DFT results

Compound  Symmetry  Functional  Result
Cs₃CuO₃  #176  r²SCAN+rVV10  ΔE vs. competing phases 31 meV/atom
KLiSi2O5  P21  r2SCAN  ΔE vs. competing phases 14 meV/atom
Y₂Hf₃Os₂Ir₃  #123  PBE  ΔE vs. competing phases 8 meV/atom
FeClF  P21  r²SCAN+U  ΔE vs. competing phases 106 meV/atom
LiCo3Rh4  P4/mmm  r2SCAN  ΔE vs. competing phases 28 meV/atom; cohesive energy 4.73 eV per atom; DOS at E_F 0.57 per eV per atom
rubidium hexafluorotantalate(V) (RbTaF₆)  #225  r2SCAN  ΔE vs. competing phases 27 meV/atom
Ni₂Mn₅O₁₂  #2  PBE  ΔE vs. competing phases 25 meV/atom
LiLuMgAg  F-43m  r2SCAN  ΔE vs. competing phases 41 meV/atom
MgMnNiGa  #216  r2SCAN  ΔE vs. competing phases 98 meV/atom; DOS at E_F 0.23 per eV per atom
CrVO₃F  #4  r²SCAN+U  ΔE vs. competing phases 7 meV/atom
Na₃Ni₂AlO₆  #12  r²SCAN+U  ΔE vs. competing phases 17 meV/atom